Calculated properties

Formula & System & Functional & Remark & Result \\
\hline
amorphous SiO2 of low density & one H2 molecule & transition-state theory on r2SCAN+rVV10 & not checked against measurements; the glass is a bond-switching model; may be far too high, as there is hardly a barrier; uncertain by an order of magnitude or more; a real film may be far more permeable; in some cells the top is approximate, as no saddle converged, or one of the path's saddles is unconfirmed, so the barrier may be too low & decadic logarithm of the gas permeability coefficient in mol/(m s Pa), low-concentration limit, 25 °C, median of 5 model cells -12.1; decadic logarithm of the gas permeability coefficient in mol/(m s Pa), low-concentration limit, 200 °C, median of 5 model cells -12.1; decadic logarithm of the gas permeability coefficient in mol/(m s Pa), low-concentration limit, 400 °C, median of 5 model cells -12.0; decadic logarithm of the gas permeability coefficient in mol/(m s Pa), low-concentration limit, 900 °C, median of 5 model cells -11.8 \\
Si$_{27}$C$_{18}$O$_{45}$H$_{54}$ model of porous organosilicate glass (SiCOH) with two methyls for every three silicon atoms & one HCl molecule, closest guest–host pair H···H at 2.12 Å, in one cell's bottleneck centred 3.18 Å from the nearest atom of the glass without the guest & transition-state theory on r2SCAN+rVV10 & not checked against measurements; the glass is a bond-switching model; may hold only below about 10^5 Pa; the top is approximate, as no saddle converged; uncertain by an order of magnitude or more; a real film may be far more permeable & decadic logarithm of the gas permeability coefficient in mol·m⁻¹·s⁻¹·Pa⁻¹ for that cell at infinite dilution and 25 °C -11.1 \\
a-BN with sp² hybridization & one N2 molecule & transition-state theory on r2SCAN+rVV10 & not checked against measurements; the glass is a bond-switching model; for the intact gas, which may also react with the glass; may be too low, as a cell with no path isn't counted; uncertain by an order of magnitude or more; a real film may be far more permeable & decadic logarithm of the gas permeability coefficient in mol/(m s Pa), low-concentration limit, 25 °C, median of 3 model cells -43.5; decadic logarithm of the gas permeability coefficient in mol/(m s Pa), low-concentration limit, 200 °C, median of 3 model cells -33.1; decadic logarithm of the gas permeability coefficient in mol/(m s Pa), low-concentration limit, 400 °C, median of 3 model cells -27.8 \\
Si$_{4}$O$_{5}$N$_{2}$ (amorphous) & one H2 molecule & transition-state theory on rev-vdW-DF2 on r2SCAN+rVV10 geometries & not checked against measurements; a learned potential made the glass; uncertain by an order of magnitude or more; a real film may be far more permeable; in some cells the top is approximate, as no saddle converged & decadic logarithm of the gas permeability coefficient in mol/(m s Pa), low-concentration limit, 25 °C, median of 5 model cells -25.1; decadic logarithm of the gas permeability coefficient in mol/(m s Pa), low-concentration limit, 200 °C, median of 5 model cells -20.6; decadic logarithm of the gas permeability coefficient in mol/(m s Pa), low-concentration limit, 400 °C, median of 5 model cells -18.3; decadic logarithm of the gas permeability coefficient in mol/(m s Pa), low-concentration limit, 900 °C, median of 5 model cells -15.8 \\